Calculated properties

crystal & space group & functional & remark & result \\
\hline
Ti$_{6}$PdHg & Pm$\bar{3}$, cubic & r2SCAN & the magnetic order is undecided & magnetic moment 0.00 μB/atom \\
GdNi$_{2}$P$_{2}$(103) & I4/mmm, tetragonal & r2SCAN & - & surface energy σ 1.07 J/m2 \\
Ce$_{2}$AlVO$_{6}$ & P2$_{1}$/c, monoclinic & r²SCAN+U & - & mean atomic volume 11.4 A^3/atom \\
Co$_{3}$Ga$_{2}$Ge & Cmmm, orthorhombic & r²SCAN+DMFT at 600 K with a fixed double counting & - & magnetic-ion character at the poorer band edge in DMFT, set to 0 if gapless or if a wide band determines the gap 0.00 % \\